Calculated properties

Task: estimate the rev-vdW-DF2 result for TiNCl adsorbed on the N/Ti-terminated TiN(100) surface.
Answer: shortest adsorbate-to-substrate Ti–N bond distance 1.93 Å, nearest-neighbor distance from adsorbate Ti to surface Ti 2.74 Å, shortest adsorbate-to-substrate Cl–Ti bond distance 2.69 Å, shortest adsorbate-to-substrate N–Ti bond distance 1.84 Å, Ti–Cl bond distance in the adsorbate 2.39 Å and Ti–N bond distance in the adsorbate 1.78 Å